{"formula": "monoclinic ZrO2", "case": "substitutional Cl impurity at the O site complexed with a substitutional La impurity at the Zr site, charge -1, spin 1/2, on the O site with 3 Zr at a mean 2.09 Å, about C1 symmetry, nucleus: Zr with 7 O at 2.06 to 2.30 Å, 3.09 Å from the atom with the most spin", "xc": "HSE06", "remark": "not checked against measurements", "⁹¹Zr nuclear quadrupole coupling constant (NQCC) [MHz]": 12.4, "EFG asymmetry parameter η": 0.81}
{"formula": "ordered Hf0.5Zr0.5O2", "sg": "Pc", "case": "substitutional Co impurity at the Hf site, polar orthorhombic phase, Hf and Zr in alternate (001) planes, charge -3, spin 1, about C1 symmetry, nucleus: Zr with 7 O at 1.97 to 2.29 Å, 3.15 Å from the atom with the most spin", "xc": "DD-PBE0 on HSE06 geometries", "remark": "not checked against measurements", "⁹¹Zr nuclear quadrupole coupling constant (NQCC) [MHz]": -40.2}